Calculations on La2AsSe (space group P4/mmm) with HISS yield a theoretical band gap of 0.00 eV.
With HSE, we obtain for hexagonal InCr₂B (space group P6₃/mmc, No. 194) (same cell size and shape as Cr₂AlB) a theoretical band gap of 0.00 eV.
Calculations on zincblende boron phosphide (under biaxial strain of -3.6% in the (111) plane, other dimensions fixed) with GW (G₀W₀@PBE) yield a theoretical band gap of 1.63 eV. As measured, unstrained BP (zinc blende, F-43m) has a band gap of 2.0 eV.
Calculations on monoclinic FeMn₂CrZr₂ (space group C2/m, No. 12) with GGA-PBEsol (remark: doubtful) yield a theoretical band gap of 0.00 eV.